{"formula": "K2BeGeTe4", "sg": "I-4", "case": "+3% biaxial strain in the (001) plane", "xc": "PBEsol", "static dielectric constant": 15}
{"formula": "Ga5Al2PAs6", "sg": "R3m", "xc": "r2SCAN", "hole effective mass m_h* harmonically averaged over directions [m0]": 0.183}
{"formula": "CdZnS2", "sg": "P3m1", "case": "+2% biaxial strain in the (0001) plane", "xc": "r2SCAN", "ΔE vs. the undeformed cell [meV atom⁻¹]": 5.653, "average in-plane stress (σ_xx + σ_yy)/2 (tensile > 0) [GPa]": 2.104}
{"formula": "Ir2FeNi", "sg": "I-4m2", "xc": "PET-OMat-S (machine-learned potential)", "formation enthalpy [eV per atom]": 0.0}
{"formula": "CaScCu2Pb2", "sg": "P-3m1", "case": "+1.5% biaxial strain in the (0001) plane", "xc": "HSE06", "remark": "without LO-TO splitting", "highest-frequency Γ mode without LO–TO splitting [cm-1]": 213}
{"formula": "BaSrZn2In2", "sg": "P-3m1", "xc": "PET-OMat-S (machine-learned potential)", "remark": "without LO-TO splitting", "highest-frequency Γ mode without LO–TO splitting [cm-1]": 138}
{"formula": "2H-VSe2", "sg": "P6_3/mmc", "xc": "SCAN", "magnetic moment per atom [μB per atom]": 0.3}
{"formula": "AuInSn", "sg": "P4_2/mmc", "xc": "PBEsol", "ρλ along the c-axis [10⁻¹⁶ Ω m²]": 13.77}
{"formula": "BaAgC2", "sg": "P4/mmm", "xc": "HSE06", "DOS near E_F (about ±0.2 eV) [states/eV per atom]": 0.931}
{"formula": "CsRbAl2S4", "sg": "C2", "case": "-3% uniaxial strain along [010], other dimensions held", "xc": "r2SCAN", "average nearest-neighbor distance ⟨d_NN⟩ [Å]": 2.572, "shortest bond length from Rb to its first coordination sphere [Å]": 3.535, "maximum first-shell bond length around rubidium [Å]": 3.679}
{"formula": "MgGeN2", "sg": "I-42d", "xc": "LDA", "bulk modulus B_0 [GPa]": 168}
{"formula": "CsCaTlF4", "sg": "I4mm", "xc": "AK13", "calculated band gap [eV]": 6.3}
{"formula": "B-type Sc2O3", "xc": "G0W0+BSE", "binding energy of the lowest zero-momentum exciton [eV]": 0.670, "first bright exciton energy E_X [eV]": 5.268, "BSE refractive index at 589 nm": 2.169, "measured": "Sc2O3 (cubic, Ia-3): refractive index 1.9943 (at 589 nm)"}
{"formula": "B3 TiN", "xc": "PET-OMAD-S (machine-learned potential)", "elastic Debye temperature θ_D [K]": 595.2, "measured": "TiN (rock-salt (B1), Fm-3m): Debye temperature 636 K"}
{"formula": "AgCu2PS4", "sg": "Pmn2_1", "case": "+1.6% uniaxial strain along [010]", "xc": "BEEF-vdW", "ΔE vs. the undeformed cell [meV atom⁻¹]": 0.916, "axial stress under uniaxial loading (tensile positive) [GPa]": 0.995}
{"formula": "Cs2SeCl4Br2", "sg": "I4/mmm", "case": "-3% biaxial strain in the (001) plane", "xc": "TASK", "calculated minimum direct band gap [eV]": 3.074}